- nitrogen substituting for oxygen in amorphous indium gallium zinc oxide (In:Ga:Zn = 4:2:3), O site, first coordination shell in the undefected structure: 3 In at 2.07, 2.10, 2.17 Å: DD-PBE0 (remark: a learned potential made the glass; not checked against measurements, and a related check on crystals missed; a single hole may be bound too weakly; one site in one model) effective electron correlation energy (U) 0.33 eV
- an O vacancy near the interface of SiO2 on the polar faces of 4H-SiC, 2.6 Å into the amorphous SiO2 from interface 1, the Si face, (0001), of 4H-SiC against SiO2, at a site bonded to 2 Si: TASK (remark: one site in one model; the carrier is trapped on other atoms nearby; not converged with the cell's size; the same calculation in HSE06 missed its lab check) effective Hubbard correlation energy U of the defect at charge +1 -0.96 eV
- interstitial H near the interface of Si3N4 on the polar faces of Al0.25Ga0.75N, 1.4 Å into the amorphous Si3N4 from interface 1, the metal face, (0001), of Al0.25Ga0.75N against Si3N4, bonded to 1 N at charge +1, bonded to 1 Si at charge -1: TASK (remark: one site in one model; the defect moves or rebonds away from this site; the H stays a proton, with its electrons on the stack's own atoms; the same calculation in HSE06 missed its lab check) effective Hubbard correlation energy U of the defect at charge 0 -2.41 eV
- O at an interstitial site in amorphous In-Ga-Zn oxide (In:Ga:Zn = 3:2:1 at. ratio), peroxide site, bond lengths at q = 0: O–In 2.10 and 2.12 Å on one end, O–Zn 2.18 Å and O–In 2.21 Å on the other: HISS (remark: a learned potential made the glass; not checked against measurements, and a related check on crystals missed; a single hole may be bound too weakly; one site in one model; a lower form of another sort isn't counted) effective electron correlation energy (U) -0.98 eV
- molecular O2 trapped interstitially in an amorphous In/Ga/Zn oxide, In:Ga:Zn = 1:3:2, void-adjacent site where it sits as triplet O2 in charge state 0, neither O bonded to a metal: HSE06 (remark: a learned potential made the glass; not checked against measurements, and a related check on crystals missed; one site in one model) effective electron correlation energy (U) -0.05 eV
- an O vacancy near the interface of Al2O3 on 4H-SiC(0001), 0.8 Å into the amorphous Al2O3 from interface 1, the Si face, (0001), of 4H-SiC against Al2O3, at a site bonded to 1 Al + 1 Si: r2SCAN (remark: one site in one model; includes a wider rearrangement of the stack; a lower structure may be missing; the same calculation in HSE06 missed its lab check) effective Hubbard correlation energy U of the defect at charge +1 0.01 eV
- molecular O2 trapped interstitially in an amorphous In/Ga/Zn oxide, In:Ga:Zn = 5:1:3, sites beside voids, averaged: HSE06 (remark: a learned potential made the glass; not checked against measurements, and a related check on crystals missed; the sites that gave a value needn't be typical) effective electron correlation energy (U) 0.41 eV
- O interstitial in amorphous In-Zn-O (In:Zn = 1:2), at a site where it rests at charge 0 as a peroxide ion, with O bonded to Zn at 1.95 Å, Zn at 2.30 Å, In at 2.31 Å, and O bonded to Zn at 1.93 Å, Zn at 2.11 Å, Zn at 2.41 Å: HISS (remark: a learned potential made the glass; not checked against measurements, and a related check on crystals missed; a single hole may be bound too weakly; one site in one model) effective electron correlation energy (U) -0.70 eV
- O interstitial defect in amorphous InGaZnO4, cooling rate = 270 K/ps, at a site where it rests at charge 0 as a peroxide ion, with O bonded to Ga at 2.05 Å, and O bonded to Zn at 1.98 Å, In at 2.28 Å, In at 2.29 Å: HSE06 (relaxed in HSE06) (remark: a learned potential made the glass; not checked against measurements, and a related check on crystals missed; one site in one model; includes a lasting rearrangement of the glass; a lower form of another sort isn't counted) effective electron correlation energy (U) -0.60 eV
- a Si vacancy near the interface of HfO2 on Si(001), 8.5 Å into the Si from interface 1, the upper (001) face of Si against HfO2, at a site bonded to 4 Si: r2SCAN (remark: one site in one model; the same calculation in HSE06 missed its lab check) effective Hubbard correlation energy U of the defect at charge +1 0.43 eV
- a Ga dangling bond (backed by three N) near the interface of Al2O3 on Al0.25Ga0.75N(0001), 0.8 Å into the Al0.25Ga0.75N from interface 1, the Ga face, (0001), of Al0.25Ga0.75N against Al2O3: TASK (remark: one site in one model; the same calculation in HSE06 failed its lab check on Si and SiC) effective Hubbard correlation energy U of the defect at charge 0 0.61 eV
- interstitial O in amorphous In-Ga-Zn oxide (In:Ga:Zn = 4:1:1), at a site where it rests at charge 0 as a peroxide ion, with O bonded to In at 2.12 Å, In at 2.29 Å, and O bonded to Ga at 2.07 Å, In at 2.17 Å, In at 2.49 Å: HSE06 (remark: a learned potential made the glass; not checked against measurements, and a related check on crystals missed; a single hole may be bound too weakly; one site in one model; includes a lasting rearrangement of the glass) effective electron correlation energy (U) -0.58 eV
- O interstitial defect in amorphous Ga2O3, at a site where it rests at charge 0 as a peroxide ion, with O bonded to Ga at 1.93 Å, Ga at 1.95 Å, and O bonded to Ga at 1.93 Å: r2SCAN (remark: a learned potential made the glass; not checked against measurements, and a related check on crystals missed; a single hole may be bound too weakly; one site in one model) effective electron correlation energy (U) -0.08 eV
- self-trapped holes (a peroxide at charge +2) in amorphous In-Ga-Zn oxide (In:Ga:Zn = 2:3:1), on atoms within a few Å of an O site at the top of the valence band, originally bonded to Zn at 1.92 Å, Zn at 1.94 Å, In at 2.02 Å: r2SCAN (remark: a learned potential made the glass; not checked against measurements, and a related check on crystals missed; a single hole may be bound too weakly; one site in one model; the holes would rather be in the valence band) effective electron correlation energy (U) -0.09 eV
- peroxide defect formed by hole self-trapping (charge state +2) in a-In2O3, residing within a few Å of an O atom with states at the top of the valence band, original first shell: In at 2.06, 2.12 and 2.35 Å: HISS (remark: a learned potential made the glass; not checked against measurements, and a related check on crystals missed; a single hole may be bound too weakly; one site in one model) effective electron correlation energy (U) -0.94 eV
- nitrogen substituting for oxygen in amorphous indium gallium zinc oxide (In:Ga:Zn = 3:1:1), site-averaged: DD-PBE0 (remark: a learned potential made the glass; not checked against measurements, and a related check on crystals missed; a single hole may be bound too weakly) effective electron correlation energy (U) -0.04 eV
- molecular O2 interstitial defect in amorphous InGaO (In/Ga = 1/2), void-adjacent site where it sits as triplet O2 in charge state 0, neither O bonded to a metal: HISS (remark: a learned potential made the glass; not checked against measurements, and a related check on crystals missed; one site in one model; includes a lasting rearrangement of the glass) effective electron correlation energy (U) 0.23 eV
- oxygen vacancy near the a-SiO2/a-InGaZnO4 interface (model 2), d = 2.1 Å from interface 2 into a-InGaZnO4, first shell 1 Ga / 2 In / 1 Zn: HSE06 (remark: one site in one model; not converged with the cell's size; a charge may be bound only by the small cell; a lower structure may be missing; this method missed its lab check) effective Hubbard correlation energy U of the defect at charge +1 -1.62 eV
- interstitial O in amorphous In-Ga-Zn oxide (In:Ga:Zn = 2:1:1), at a site where it rests at charge 0 as a peroxide ion, with O bonded to Ga at 2.09 Å, In at 2.29 Å, and O bonded to In at 2.18 Å, In at 2.19 Å: r2SCAN (remark: a learned potential made the glass; not checked against measurements, and a related check on crystals missed; a single hole may be bound too weakly; one site in one model) effective electron correlation energy (U) -0.09 eV
- O interstitial in amorphous In-Zn-O (In:Zn = 2:1), site-averaged: HSE06 (relaxed in HSE06) (remark: a learned potential made the glass; not checked against measurements, and a related check on crystals missed) effective electron correlation energy (U) -0.83 eV
- O at an interstitial site in amorphous In-Ga-Zn oxide (In:Ga:Zn = 1:1:2 at. ratio), peroxide site, bond lengths at q = 0: O(1)–Zn 2.01 Å, O(1)–In 2.17 Å, O(2)–Zn 1.97 Å, O(2)–In 2.29 Å: DD-PBE0 (remark: a learned potential made the glass; not checked against measurements, and a related check on crystals missed; a single hole may be bound too weakly; one site in one model; includes a lasting rearrangement of the glass) effective electron correlation energy (U) -0.69 eV
- N_O in amorphous Ga-Zn oxide (Ga:Zn = 2:1), O site, defect-free cell: d(O–Ga) = 1.94, 2.13 Å, d(O–Zn) = 1.97, 1.98 Å: HISS (remark: a learned potential made the glass; not checked against measurements, and a related check on crystals missed; a single hole may be bound too weakly; one site in one model) effective electron correlation energy (U) -0.19 eV
- O interstitial in amorphous Ga-Zn-O (Ga:Zn = 5:1), site optimized at q = 0 to a peroxide unit, with Ga neighbors 1.93 and 1.95 Å from one O and 2.02 and 2.04 Å from the other: DD-PBE0 (remark: a learned potential made the glass; not checked against measurements, and a related check on crystals missed; a single hole may be bound too weakly; one site in one model; includes a lasting rearrangement of the glass) effective electron correlation energy (U) -0.54 eV
- N on O's site in amorphous In-Zn oxide (In:Zn = 5:1), at an O site originally bonded to In at 2.09 Å, In at 2.14 Å, In at 2.19 Å: HISS (remark: a learned potential made the glass; not checked against measurements, and a related check on crystals missed; a single hole may be bound too weakly; one site in one model) effective electron correlation energy (U) -0.12 eV